First-principles data

At the r2SCAN meta-GGA level, Ba₂GaZn (Imm2, #44) shows a volume of 31.6 Å³/atom.

At the LDA (VWN) level, Cu₂MgY (P6₃/mmc, #194) shows a computed band gap of 0.00 eV.